We ran r2SCAN on ZrNTe (R-3m) and found that its volume per atom is 21.3 Å³ per atom.
When CuAlSeS (I2_12_12_1) is calculated with HSE06 with spin-orbit coupling where it matters, averaged at 300 K, over all directions, the direction-averaged hole mass from HSE06 is 1.20 m_e.